Within r2SCAN meta-GGA, Na3Ni2OsO6 (space group C2/m) (remark: the magnetic order is undecided) is found to have a net spin moment of 0.00 μB per atom.

BaYO(BO3) (space group P-6m2) was studied in r2SCAN meta-GGA, where its net spin moment equals 0.00 μB per atom.

Within r2SCAN+U, K2CoMnF6 (space group Fm-3m, No. 225) is found to have a net spin moment of 0.20 μB per atom.

K4BeSb2 (space group R-3m, No. 166) was studied in r2SCAN+rVV10, where its net spin moment equals 0.00 μB per atom.